First-principles data

Crystal	Space group	Method	Bulk modulus B [GPa]
Fr₂TeS₂	No. 36	GGA-PBEsol	15